DFT results

PET-MAD-S 1.6 (machine-learned potential) gives the Ga_Hg defect (site 1 of 2) in monoclinic ordered Mg0.2Cd0.4Hg0.4Te in Cm (1-in-6 replacement) a substitution energy of -0.33 eV.
LDA predicts that the (010) surface of MoPd5 in Cmmm (17.4 Å film) has an E_vac − EF of 4.84 eV.
PBEsol predicts that the neutral Ge_Sr defect in tetragonal SrGeN2 in I-42d (32-site supercell) has a theoretical maximum gap around the Fermi energy of 1.754 eV and a theoretical ε(lowest unoccupied) − ε(highest occupied) of 1.754 eV.
r²SCAN predicts that tetragonal Sc2FeAl4Ge2 in I4/mmm has a cell parameter a of 4.020 Å, a lattice parameter c of 18.87 Å, a volumetric mass density of 4.345 g/cm^3, an average distance from each atom to its closest neighbor of 2.561 Å and a smallest interatomic separation of 2.383 Å.
r²SCAN gives the S_P defect in hexagonal ordered Hf0.5Zr0.5As0.5P0.5 in P-6m2 (1-in-8 replacement) a density of states within about 0.4 eV of the Fermi energy of 0.279 states/eV per atom.
HSEsol gives tetragonal Zr2MoAu in P4/mmm a density of states within about 0.4 eV of the Fermi energy of 0.624 states/eV per atom.
HSE06 predicts that triclinic Fe2Sn13 in P-1 has a theoretical energy gap of 0.00 eV.
OFR2 predicts that the neutral V_Ga defect in B2 RhGa in Pm-3m (32-site supercell) has a density of states within about 0.4 eV of the Fermi energy of 0.253 states/eV per atom.
LDA gives Sn2PbCdTe4 in Cmmm (remark: doubtful: it includes the strain energy of another functional's geometry) an energy of mixing ΔE_mix (reference states: Pb3CdTe4 and Sn3CdTe4, both in space group Cmmm) of -5.924 meV atom⁻¹.
PBEsol gives a (100) film of V3Mo (about 9 Å thick ({100} on the underlying cubic axes), with Ta for the outermost V) an E_vac − EF of 4.34 eV.
PBEsol gives tetragonal CaCd2SbBr3 in P4/mmm a bulk modulus K of 38 GPa.
SevenNet-0 (machine-learned potential) gives the neutral V_N defect (next to 3 Al and 1 In) in orthorhombic ordered In0.25Al0.75N in Amm2 (32-atom host supercell, chemical potentials taken from the elemental phases) a defect formation energy of 3.65 eV.
HSE06 predicts that the (100) facet of tetragonal ordered CsCl0.75Br0.25 in I4/mmm (7.0 Å thick) has a theoretical lowest direct band-gap energy E_dir of 5.393 eV.
HSE06 predicts that the (101) facet of tetragonal ThP2S6 in P42/m (11.3 Å thick) (remark: doubtful: it includes the strain energy of another functional's geometry) has a surface energy per unit area of 0.30 J/m^2.
BEEF-vdW gives the (010) facet of orthorhombic ScZrZn2 in Cmcm (4.7 Å thick) a density of states within about 0.2 eV of the Fermi energy of 1.486 states/eV per atom.
PBEsol+DMFT predicts that Hf substituting for Sc in wolframite-type ScNbO4 in P2/c (1 in 4) has a largest local d moment surviving at long times in the paramagnet of 0.820 μB and a largest instantaneous d-shell magnetic moment of 1.494 μB.